First-principles data

Formula & Space group & System & Method & Remark & Transition level above valence band (+1/0) [eV] & Transition level below conduction band (+1/0) [eV] \\
\hline
InSiTe3 & P-31m & Br_Te defect & HSE06 & further charges may be stable & 0.94 & 0.02 \\